Compound & Symmetry & Case & Theory & Remark & Result \\
\hline
Mg$_{2}$NiCr$_{3}$S$_{8}$ (magnesium nickel chromium sulfide) & R$\bar{3}$m & temperature: 300 K & r²SCAN & metallic, and in good metals electrons carry most of the heat; the lattice part leaves out scattering by electrons, so may be too high & κ$_{L}$ along a 6.8 W/m-K; κ$_{L}$ along b 6.8 W/m-K; κ$_{ph}$ ∥ c 4.6 W/m-K \\
CuFeAlO$_{4}$ (copper iron aluminum oxide) & P4$_{1}$22 & temperature: 300 K & r2SCAN+U & - & phonon thermal conductivity (κ$_{ph}$) 3.8 W/m-K; phonon thermal conductivity of the isotopically pure crystal 3.9 W/m-K; κ$_{L}$ at 100 nm grain size 2.7 W/m-K; lattice thermal diffusivity α$_{L}$ 1.2 mm²/s; volumetric specific heat at constant volume 3.12 MJ/(m³ K); anharmonic phonon linewidth as a percentage of phonon frequency (weighted by heat capacity) 3.3 \\
NaAgO (sodium silver oxide) & I4/mmm & temperature: 300 K & r²SCAN & - & κ$_{L}$ along a 4.8 W/m-K; κ$_{L}$ along b 4.8 W/m-K; κ$_{ph}$ ∥ c 5.6 W/m-K \\
Mg$_{6}$Sn$_{2}$Ge (magnesium tin germanide) & Immm & temperature: 300 K & r²SCAN & - & phonon thermal conductivity (κ$_{ph}$) 5.3 W/m-K; phonon thermal conductivity of the isotopically pure crystal 5.5 W/m-K; κ$_{L}$ at 100 nm grain size 3.4 W/m-K; lattice thermal diffusivity α$_{L}$ 3.3 mm²/s; volumetric specific heat at constant volume 1.60 MJ/(m³ K); anharmonic phonon linewidth as a percentage of phonon frequency (weighted by heat capacity) 1.3 \\
SrIn$_{2}$N$_{2}$ (strontium indium nitride) & P6$_{3}$/mmc & temperature: 600 K & r²SCAN & - & κ$_{L}$ along a 7.3 W/m-K; κ$_{L}$ along b 7.3 W/m-K; κ$_{ph}$ ∥ c 4.9 W/m-K \\
LaAuO$_{2}$ (lanthanum gold oxide) & Immm & temperature: 300 K & r²SCAN & - & phonon thermal conductivity (κ$_{ph}$) 9.7 W/m-K; phonon thermal conductivity of the isotopically pure crystal 9.7 W/m-K; κ$_{L}$ at 100 nm grain size 5.2 W/m-K; lattice thermal diffusivity α$_{L}$ 5.1 mm²/s; volumetric specific heat at constant volume 1.89 MJ/(m³ K); anharmonic phonon linewidth as a percentage of phonon frequency (weighted by heat capacity) 1.8 \\
GdKP$_{4}$O$_{12}$ & C2/c & temperature: 300 K & r²SCAN & - & κ$_{L}$ along a 1.4 W/m-K; κ$_{L}$ along b 1.1 W/m-K; κ$_{ph}$ ∥ c 1.1 W/m-K \\
Ca7H12Cl2 & P-6 & at 600 K & r²SCAN & - & κ$_{L}$ along a 2.8 W/m-K; κ$_{L}$ along b 2.8 W/m-K; κ$_{ph}$ ∥ c 4.1 W/m-K \\
TiNaSi$_{2}$O$_{6}$ & P$\bar{1}$ & temperature: 300 K & r2SCAN+U & - & phonon thermal conductivity (κ$_{ph}$) 5.8 W/m-K; phonon thermal conductivity of the isotopically pure crystal 5.8 W/m-K; κ$_{L}$ at 100 nm grain size 4.4 W/m-K; lattice thermal diffusivity α$_{L}$ 2.3 mm²/s; volumetric specific heat at constant volume 2.51 MJ/(m³ K); anharmonic phonon linewidth as a percentage of phonon frequency (weighted by heat capacity) 1.7 \\
AgSnO(PO4) & C2/c & at 300 K & r²SCAN & - & κ$_{L}$ along a 2.3 W/m-K; κ$_{L}$ along b 2.4 W/m-K; κ$_{ph}$ ∥ c 2.3 W/m-K \\
Fe$_{2}$CaSrAs$_{2}$F$_{2}$ & P4mm & temperature: 300 K & r²SCAN & - & phonon thermal conductivity (κ$_{ph}$) 5.6 W/m-K; phonon thermal conductivity of the isotopically pure crystal 5.6 W/m-K; κ$_{L}$ at 100 nm grain size 4.0 W/m-K; lattice thermal diffusivity α$_{L}$ 2.5 mm²/s; volumetric specific heat at constant volume 2.20 MJ/(m³ K); anharmonic phonon linewidth as a percentage of phonon frequency (weighted by heat capacity) 1.2 \\
TaAg$_{3}$Se$_{3}$S & R3m & temperature: 300 K & r2SCAN+rVV10 & - & κ$_{L}$ along a 1.5 W/m-K; κ$_{L}$ along b 1.5 W/m-K; κ$_{ph}$ ∥ c 1.9 W/m-K \\
MnAs$_{2}$O$_{4}$ & P4$_{2}$/mbc & temperature: 300 K & r2SCAN+U & - & κ$_{L}$ along a 2.9 W/m-K; κ$_{L}$ along b 2.9 W/m-K; κ$_{ph}$ ∥ c 6.2 W/m-K \\
HfP$_{2}$Se$_{6}$ & R3 & temperature: 600 K & r2SCAN+rVV10 & - & phonon thermal conductivity (κ$_{ph}$) 1.3 W/m-K; phonon thermal conductivity of the isotopically pure crystal 1.3 W/m-K; κ$_{L}$ at 100 nm grain size 0.95 W/m-K; lattice thermal diffusivity α$_{L}$ 0.84 mm²/s; volumetric specific heat at constant volume 1.50 MJ/(m³ K); anharmonic phonon linewidth as a percentage of phonon frequency (weighted by heat capacity) 2.8 \\
CuNiInF6 & P-31c & at 300 K & r2SCAN+U & - & κ$_{L}$ along a 1.3 W/m-K; κ$_{L}$ along b 1.3 W/m-K; κ$_{ph}$ ∥ c 0.89 W/m-K \\
Fr$_{3}$Fe$_{2}$Cl$_{9}$ (francium iron chloride) & P6$_{3}$/mmc & temperature: 300 K & r2SCAN+U+rVV10 & - & phonon thermal conductivity (κ$_{ph}$) 0.65 W/m-K; phonon thermal conductivity of the isotopically pure crystal 0.65 W/m-K; κ$_{L}$ at 100 nm grain size 0.48 W/m-K; lattice thermal diffusivity α$_{L}$ 0.49 mm²/s; volumetric specific heat at constant volume 1.33 MJ/(m³ K); anharmonic phonon linewidth as a percentage of phonon frequency (weighted by heat capacity) 6.8 \\